formula	symmetry	case	functional	remark	result
bare GaAs(110)	-	N atom (in C2H6N; bonded to 2 C, and to Ga of the surface) of the adsorbed product of the step Hf(NMe2)4 → Hf(NMe2)3* + NMe2*, coverage 0.74 per nm²	r²SCAN+rVV10	the product may have lower forms	internuclear distance of the nitrogen-carbon bond 1.44 angstrom; interatomic distance of the N-Ga bond (adsorbate to substrate) 1.87 angstrom; Δz above the uppermost heavy atom of the adsorbate-free surface 1.4 angstrom
rhombohedral LaAlO3	R-3c	H migration by the interstitial mechanism, path: the lowest for long-range travel within one plane, charge -1	DFT (r2SCAN)	rough, as the host's stress is far from linear; a rival form or path lies close; not checked against measurements	lowest principal value of the elastic dipole difference, saddle point minus orientation-averaged ground state (positive = expansive) -3.8 eV; middle principal value of the elastic dipole difference between the transition state and the orientational average of the ground state, positive for expansion 4.6 eV; max. principal value of the migration dipole tensor, transition state minus orientational average of the ground state (> 0 for expansion) 21.4 eV
hydrogen interstitial defect in amorphous In-Ga-Zn oxide of metal composition In:Ga:Zn = 3:1:1	-	number of atoms: 168, sample index: 6	DFT (r2SCAN)	a learned potential made the glass; not checked against measurements; the RPA puts such levels lower in energy; the trap may ionise in a larger cell	defect level +1/-1 below E_C (positive = below the CBM), with each charge state at its minimum-energy site -0.88 eV
Mo(110), with half a layer of O in threefold hollows (2×1)	-	band of the antisymmetric Mo-O stretch of O bonded to three Mo (the higher in wavenumber of 2 such; 8 modes per cell), computational cell 1.1 nm² in area	r²SCAN+rVV10	not checked against measurements	IR intensity per cell with the field normal to the surface 1.1 km/mol
polar orthorhombic (Pca21) HfO2 with Si on 6.25% of the cation sites	-	(001) film at +1% biaxial strain, one quasi-random Hf30Si2O64 cell, uniform polarization reversal with oxygen crossing the cation planes, through Pbcm	DFT (LDA)	not checked against measurements; the polar phase is strongly distorted	energy barrier for polarization reversal 201.5 meV per formula unit; ΔE(reversed − initial), same dopant site occupancy -1.6 meV per formula unit; spontaneous polarization P_s (half the switched charge along c) 82.0 μC/cm²
AlN(10-10), with one NH2 on each top Al and one H on each top N, after replacing 6.5 NH2 per nm² by F	-	periodic surface cell, 0.93 nm² in area	r²SCAN+rVV10	-	E_HOMO of the slab's top half (vs. vacuum level) -8.55 eV; lowest empty level of the top half of the slab, measured from vacuum -3.04 eV
PtAl2	Fm-3m	cleavage on the (111) plane, fluorite-type structure, cut between atomic planes 1.70 Å apart, with Al outermost on both sides	RPBE on rescaled r²SCAN geometries	not checked against measurements	ideal work of separation to form two surfaces relaxed with (1×1) periodicity 2.06 J/m2; ideal work of separation W_sep to create two unrelaxed surfaces 2.26 J/m2; maximum traction under rigid separation (estimated at the r2SCAN peak-traction opening) 15.8 GPa
clean Ru(0001)	-	O atom (in C4CrO4; bonded to C; one of 2 alike) of reacted Cr(CO)6 (split into C4CrO4 (on Ru) and 2 × CO (on Ru)), adsorbate coverage of 0.99 per nm²	r²SCAN+rVV10	other products may be lower	internuclear distance of the oxygen-carbon bond 1.14 angstrom; Δz above the uppermost heavy atom of the adsorbate-free surface 4.4 angstrom